When a neutral vacancy on the Ni sublattice (next to 5 Al, 3 Hf and 6 Ni) in HfNi₄Al₃ (space group R3̄m, #166) (32-atom supercell, elemental reference states) is calculated with r²SCAN, the formation energy is 0.94 eV.
When a neutral vacancy on the Al sublattice in Y₃Au₂Al (space group P4/mmm, #123) (24-atom supercell, elemental reference states) is calculated with r²SCAN, the formation energy is 1.43 eV.
When a neutral vacancy on the Y sublattice in Y₂Sc₄Ge₃O₂ (space group I4/mmm, #139) (33-atom supercell, elemental reference states) is calculated with r2SCAN+rVV10, the formation energy is 3.48 eV.
When a neutral Al vacancy (site 5 of 5) in Pt2Cu4Al9 (space group R3) (30-atom cell, from the pure elements) is calculated with optB88-vdW (remark: doubtful: it includes the strain energy of another functional's geometry), the formation energy is 0.92 eV.
We ran LDA on a neutral vacancy on the Na sublattice in NaLiBa₂H₆ (space group P4/mmm, #123) (40-atom supercell, elemental reference states) (remark: doubtful: it includes the strain energy of another functional's geometry) and found that its formation energy is 2.92 eV.
We ran GAM on a neutral vacancy on the Sn sublattice in Zr₂Sn (space group I4/mmm, #139) (in the tin-rich limit, using a cell of 27 atoms) (remark: doubtful: it includes the strain energy of another functional's geometry) and found that its formation energy is 4.12 eV.
When a neutral vacancy on the In sublattice (next to 3 In and 2 Zn) in BaZnIn₆ (space group P4/mmm, #123) (32-atom supercell, elemental reference states) is calculated with r2SCAN+D3(BJ)-ATM, the formation energy is 0.69 eV.
When a neutral Ir-on-Ni antisite (next to 4 Co, 4 Ir and 4 Ni) in MoIrCo3Ni3 (space group P-4m2) (32-atom cell, from the pure elements) is calculated with MACE-MPA-0 (machine-learned potential), the formation energy is 0.12 eV.
We ran SevenNet-l3i5 (machine-learned potential) on a neutral vacancy on the Mn sublattice (4-fold site) in Y₃Mn₃S₈ (space group R3̄m, #166) (28-atom supercell, elemental reference states) (remark: not the ground state) and found that its formation energy is 2.33 eV.
We ran vdW-DF2 on a neutral vacancy on the Ga sublattice (site 4 of 6) in Ga₈N₇P (space group Cm, #8) (32-atom supercell, elemental reference states) (remark: doubtful: it includes the strain energy of another functional's geometry) and found that its formation energy is 1.11 eV.
When neutral O in an interstitial position in SrZnSbF (space group P4/nmm, #129) (32-atom supercell, elemental reference states) is calculated with LDA (remark: doubtful: it includes the strain energy of another functional's geometry), the formation energy is -2.73 eV.
We ran HSE06 on a neutral vacancy on the S sublattice (next to 1 Cr, 1 Mg and 2 Mn) in Mg₂CrMn₃S₈ (space group R3̄m, #166) (28-atom supercell, elemental reference states) (remark: doubtful: it includes the strain energy of another functional's geometry) and found that its formation energy is -0.10 eV.
We ran HSE06 on neutral O in an interstitial position in La₃Zn₂Sn₂ (space group Immm, #71) (35-atom supercell, elemental reference states) (remark: doubtful: it includes the strain energy of another functional's geometry) and found that its formation energy is -4.59 eV.
When neutral Mg on the Ag site in Mg₂Au₂Ag (space group P4/mbm, #127) (30-atom supercell, elemental reference states) is calculated with vdW-DF2, the formation energy is -0.63 eV.
We ran r²SCAN on neutral C in an interstitial position in In₃Sn (space group Pm3̄m, #221) (in the indium-rich limit, using a cell of 32 atoms) (remark: doubtful) and found that its formation energy is 2.46 eV.
We ran MACE-MPA-0 (machine-learned potential) on a neutral In-on-S antisite in InGa3Te3S (space group P3m1) (32-atom cell, from the pure elements) (remark: doubtful: it includes the strain energy of another functional's geometry) and found that its formation energy is 2.22 eV.